Calculated properties

At the SevenNet-0 (machine-learned potential) level, Pt4Ir (I4/m, No. 87) shows a V/N of 15.5 Å^3/atom.